Computed values

ωB97M-V/SMD//B3LYP-D4 gives the aqueous-phase oxidation of the germanium–silicon bond in Ge(SiH3)(OH)2-SiH3 (a model cluster for SiGe) using H2O2 as the oxidant along with NH3 (+3 explicit H2O, [preassociated etchant] = 1 M, stepwise oxidation) (remark: this method missed its lab check) an electronic energy of the reactant complex relative to the separated reactants of -44.7 kJ/mol, an electronic energy of the first transition state relative to the separated reactants (Si-O forms and H transfer) of -8.7 kJ/mol, an electronic energy of the first intermediate relative to the separated reactants (with the bond whole) of -53.2 kJ/mol, an electronic energy of the second transition state relative to the separated reactants (Ge-Si breaks) of -28.0 kJ/mol, an electronic energy of the second intermediate relative to the separated reactants (with the bond broken and nothing in its place) of -56.9 kJ/mol and an electronic energy of the third transition state relative to the separated reactants (Ge-O forms, Si-O forms and O-O breaks) of -2.0 kJ/mol.